We ran r2SCAN+rVV10 on Y6SnGe2Te3 [C2/m] and found that its Y–Ge nearest-neighbor distance is 2.89 angstrom, its Y–Sn nearest-neighbor distance is 3.01 angstrom and its Y–Te nearest-neighbor distance is 3.09 angstrom.